DFT results

* interstitial H near the interface of pseudomorphic Si on Si0.75Ge0.25(001), 6.8 Å into the Si from interface 1, bonded to 2 Si at charge +1, bonded to 1 Si at charge -1, Fermi level at the VBM of Si0.75Ge0.25, against H2 molecules: hybrid DFT (HSE06) (remark: one site in one model; not checked against measurements) formation energy (charge 0) 1.74 eV, formation energy (charge -1) 2.20 eV
* Ru-decorated Σ27 (115)[1-10] STGB in face-centered cubic Cu, substituting for Cu, 3.01 solute atoms per nm²: r2SCAN + Landauer transport (remark: this method missed its lab check on pure metals' clean boundaries; may depend on the cell's size; may not be converged) specific resistance added to the clean boundary's 0.193 fΩ m², specific resistance 0.315 fΩ m², mean electron reflection probability 26.2 %, Landauer conductance per area 0.8331 ×10¹⁵ S/m²
* HF2⁻-induced splitting of the Sn–O bond in a water-solvated tin silicate cluster (SnF3-OSi(OH)3), 3 further explicit waters, etchant at 1 mol/L, a path on which the metal first binds the new group: ωB97M-V/SMD//B3LYP-D4 (remark: this method missed its lab check; the metal has fewer neighbors than in many solids, so may react far more easily than its film; the metal may hold too few waters; ωB97M-V's barriers on metals are below measured ones; forms with a further bridge, which can be much lower, were left out) Gibbs energy barrier at 25 °C (largest rise from the reactants or any minimum reached first) 52.1 kJ/mol, log10 of the Eyring rate per bond in s⁻¹ (25 °C, 1 mol/L of etchant) 3.7
* aqueous Sc-O scission with H3PO4 as the etching species (ScCl2(H2O)-OSc(OH)2(H2O) cluster for Sc2O3), 3 further explicit waters, etchant at 1 mol/L, a path on which the metal first binds the new group: LC-ωPBE-D3(BJ)/SMD//B3LYP-D4 (remark: this method missed its lab check; in ωB97M-V/SMD it lies below a neighboring minimum, so is no barrier from that side; includes the metal's uptake of water; the metal may hold too few waters; forms with a further bridge, which can be much lower, were left out) Gibbs energy of the second transition state relative to the separated reactants (H transfer, 25 °C) -129.3 kJ/mol
* diamond-cubic Ge [Fd-3m], Ni on Ge's site, in its lowest form at each charge: hybrid DFT (HSE06) (remark: the spin is unsure) change in formation energy at a hydrostatic volume change of -1.5% (charge -1, Fermi level at the valence band top) -48 meV, change in formation energy at a hydrostatic volume change of +1.5% (charge -1, Fermi level at the valence band top) 41 meV, change in formation energy at -2% biaxial strain in the (001) plane in the most favourable orientation (charge -1, Fermi level at the valence band top) -342 meV, change in formation energy at +2% biaxial strain in the (001) plane in the most favourable orientation (charge -1, Fermi level at the valence band top) -311 meV, change in formation energy at -1% strain under uniaxial stress along [110] in the most favourable orientation (charge -1, Fermi level at the valence band top) -137 meV, change in formation energy at +1% strain under uniaxial stress along [110] in the most favourable orientation (charge -1, Fermi level at the valence band top) -106 meV
* amorphous In-Ga-Zn oxide (In:Ga:Zn = 2:1:3), O atom (bonded to 2 In and 1 Ga at 1.84 to 2.31 Å), defect-free, quenched sample 6: DFT (r2SCAN) (remark: such values missed their lab check; a learned potential made the glass; the sign means little, as η is near 1) quadrupole coupling C_Q of ¹⁷O -4.92 MHz, field-gradient asymmetry η 0.98
* amorphous SiO2 with a surface OH density of 4.1 nm⁻², band of the Hf-N stretch of N bonded to two C and Hf (mixed with the skeletal bend at N bonded to two C and Hf; the 3rd highest in wavenumber of 3 such; one mode per cell) at the reacting site after the step O-H* + Hf(NEtMe)4 → O-Hf(NEtMe)3* + HNEtMe, 1.5 nm² cell: rev-vdW-DF2 (remark: such values missed their lab check in r2SCAN+rVV10; one small patch, and a learned potential made the glass; the product may have lower forms) harmonic wavenumber 476 cm-1
* a-InGaZnO (In:Ga:Zn = 10:1:1), In atom (bonded to 5 O; to 6 O without the defect; 2.69 Å from the defect) at an O vacancy (charge 0; the missing O was bonded to 4 In; nearest metals In at 1.8 Å, In at 2.0 Å, In at 2.4 Å, In at 2.7 Å and In at 3.9 Å): DFT (r2SCAN) (remark: such values missed their lab check, which had only other elements; a learned potential made the glass) quadrupole coupling C_Q of ¹¹⁵In 222 MHz, field-gradient asymmetry η 0.37
* ruthenium silicide RuSi [Pm-3m], in compression along [111], other stresses relaxed: DFT (r2SCAN) (remark: not checked against measurements; approximate; only a few wavevectors were tested) true stress at the first instability (by a soft phonon) 70.3 GPa, engineering compressive strain at the first instability 11.5 %
* intermediate in the aqueous cleavage of the Sn-O bond of Sn(CH3)(OH)2-OSn(OH)2CH3 (a cluster model of a tin-oxo resist) by NH3, 3 further explicit waters, etchant at 1 mol/L, a path on which the metal first binds the new group; at this point: with the bond whole and a new group other than water on the metal: B3LYP-D4/C-PCM Sn-O distance (bond to the leaving group) 2.168 Å, Sn-N distance (new bond) 2.300 Å, angle between the new bond and the bond to the leaving group 170 degrees
* hafnium carbide HfC [Fm-3m], Mo substituting for Hf, rich limits set by the pure elements or spontaneous vacancies, ignoring other compounds: RPBE on r2SCAN geometries (remark: not checked against measurements) solution energy (Hf-rich, Mo from bulk Mo) 1.24 eV, solution energy (C-rich, Mo from bulk Mo) 0.12 eV
* monoclinic HfO2, complex formed by a F interstitial defect and Zr substituting for Hf, charge -1: DFT (r2SCAN) (remark: such values missed their lab check) initial-state O 1s binding-energy shift from the perfect crystal (one atom 4.0 Å from the defect's centre) -0.31 eV